crystal & case & theory & net spin population on the first reactant's atoms \\
\hline
product adduct in the gas-phase ligand-exchange reaction of PtF6 with Al(CH3)3 to give Pt(CH3)F5 and Al(CH3)2F & triplet multiplicity & ωB97X-D3(BJ) & 0.88 \\
ligand-exchange intermediate for RhF6(g) + AlCl3(g) → RhClF5(g) + AlCl2F(g) & quartet, whose only reacting bonds are the old Rh-F and the new Al-F & ωB97X-D3(BJ) & 1.04 \\